DFT results

[DFT (PBEsol)] IrNi7 (Fm-3m, no. 225): incompressibility = 244 GPa
[PET-OMAD-S (machine-learned potential)] In2SnI4 (C2/m, no. 12), under an applied pressure of 1 GPa: V/N = 35 Å3/atom
[PET-OMat-S (machine-learned potential)] Co3Ag2Cu3 (P3m1): incompressibility = 137 GPa
[HSE06 hybrid DFT] ordered Zn0.75Cd0.25O (Pmmm, no. 47): ΔHf = -1.3 eV atom⁻¹
[HSE06 hybrid DFT] Zr3AgAu5Al3 (Imm2): ΔHf = -0.5 eV atom⁻¹
[DFT-LDA] Bi4TeSe5 (Cm): lowest optical phonon frequency at Γ (imaginary shown as negative) = 41.35 cm⁻¹
[r2SCAN meta-GGA] Ag3Ga (Pm-3m, no. 221): lowest optical phonon frequency at Γ (imaginary shown as negative) = 84.41 cm⁻¹
[r2SCAN meta-GGA] Ba2PbGe (C2): near-Fermi-level density of states (DOS, window half-width ≈ 0.4 eV) = 0.398 states/eV per atom, highest zone-center phonon frequency of the computed cell = 143.1 cm⁻¹